HSE06 gives Nb substituting for Ni in wolframite-type NiMoO4 in P2/c (1 in 4) (remark: not the ground state; doubtful: it includes the strain energy of another functional's geometry) a substitution energy of -2.2 eV. PBEsol predicts that ordered Hf1.25Zr0.75S in No. 8 has an energy of mixing from Hf2S and Zr2S in the P63/mmc structure of 0.373 meV/atom. r2SCAN+D3(BJ) gives a sheet of InClBr2 in C2 (1 layer) an electron affinity of 4.0 eV. LDA gives a 2D sheet of CrGaSe3 in No. 36 (2 layers thick) an electron affinity of 5.1 eV. MACE-MPA-0 (machine-learned potential) gives ordered MoSi0.5Ge1.5 in No. 8 a bulk modulus of 166 GPa. PBEsol predicts that the (100) surface of WRh2Co in Ama2 (8.5 Å film) has a density of states within about 0.2 eV of the Fermi level of 0.897 states/eV per atom, a spin polarisation near the Fermi level of -20.43 % and a largest spin moment on one atom of 0.965 μB. r2SCAN+D3(BJ) gives a neutral Te-on-Pt antisite (next to 3 S and 3 Se) in Pt3S2Se2Te2 in P3m1 (36-atom cell, from the pure elements) a formation energy of 1.7 eV. AM05 predicts that neutral rhodium on the tin site (RhSn) in CrRh2Sn in No. 139 (cell size N_atoms = 32) has a spin polarisation near the Fermi level of -6.10 %, a net spin moment of the cell of 2.21 μB and a largest spin moment on one atom of 2.863 μB. PBEsol predicts that Mo8AlCdGe2C4 in Imm2 has a formation energy of -0.1 eV/atom. r²SCAN gives neutral arsenic on the tin site (AsSn) in SnAs in No. 107 (cell size N_atoms = 32) a mean outward shift of the defect site's first shell of neighbours of -0.069 Å and a largest shift of a host atom of 0.204 Å. HSE06+D3(BJ) gives a sheet of Pt3TeS5 in Cm (2 layers) a calculated smallest direct gap of 1.300 eV. r²SCAN gives a (100)-oriented surface of Rb2HgGeSe4 in No. 82 (11.6 Å thick layer) an electron affinity of 3.8 eV.